Compound, Symmetry, Theory, Calculated band gap [eV], lab value
spinel CuCr2S4, -, HSE06 hybrid DFT, 0.0, "band gap = 0 eV (spinel, metallic, no gap)"
half-Heusler TaRhSn, -, GW (G0W0 from r²SCAN), 1.3, -
C13H14FeO5, P-1, HSE06 hybrid DFT, 5.1, -
RbNI, P2_1/c, r²SCAN+rVV10, 3.7, -
Ga2SnGeS6, Fdd2, HSE06 hybrid DFT, 2.2, -
zinc titanium nitride ZnTiN2, I-42d, GW (G0W0 from r²SCAN), 2.9, -
potassium sodium zinc germanide K3NaZn2Ge2, Pm, HSE06 hybrid DFT, 0.6, -
Fr2TlLuF6, Fm-3m, HSE06 hybrid DFT, 6.0, -
C12H14I2N2, P2_1/c, HSE06 hybrid DFT, 1.9, -
YSc2P3, Immm, HSE06 hybrid DFT, 0.0, -
KScHBP2O9, P-1, HSE06 hybrid DFT, 7.1, -
AgSeS, P2/m, r2SCAN meta-GGA, 0.0, -